DFT results

Crystal; Symmetry; System; Theory; Remark; Electron work function [eV]; experimental value
CuSnO2; P4mm; 2D form, 1-layer slab; PBE+D3(BJ); -; 5.10; -
LaCuSbO; P4/nmm; (100) surface, 8.2 Å film; revPBE; -; 2.69; -
Ag3Al; Pmmn; (100) surface plane, thickness t = 4.6 Å; r²SCAN; doubtful; 4.33; -
orthorhombic PtSi; -; (001) surface plane, thickness t = 6.0 Å; optB88-vdW; -; 4.94; PtSi (Pnma): work function = 4.97 eV
Fe; -; (111)-oriented film, ~8 Å thick; GGA-PBE; -; 3.84; -
TaVC2; R-3m; (11-20) surface plane, thickness t = 6.2 Å; GGA-PBE; -; 4.23; -
ordered CeP0.5As0.5; R-3m; (11-20) surface plane, thickness t = 4.1 Å; GGA-PBEsol; -; 2.67; -
L11 PtAg; R-3m; (11-20) surface plane, thickness t = 6.9 Å; GGA-PBEsol; -; 4.56; -
Pd; Fm-3m; (001) surface plane, thickness t = 5.9 Å; r2SCAN+SOC; -; 5.09; Pd (Fm-3m): work function = 5 eV (photoelectric)
Mn3Sn; P63/mmc; (0001) surface, 8.5 Å film; GGA-PBE; -; 4.43; -
CoNiAl2; P4/mmm; (110) surface plane, thickness t = 4.1 Å; GGA-PBEsol; -; 4.67; -
TiTaRu2; P4/mmm; (110) surface plane, thickness t = 8.7 Å; r2SCAN+rVV10; -; 4.70; -